crystal & space group & case & theory & net Bader charge of cadmium [e] & magnetic moment on the Cd atom [μ_B] & Ω$_{rel}$ [Å³] & minimum Cd-Pd distance [Å] & minimum Cd-Si distance [Å] \\
\hline
Pd$_2$Si & #189 & cadmium interstitial & DFT-r2SCAN & 0.39 & 0 & 22.5 & 2.59 & 2.75 \\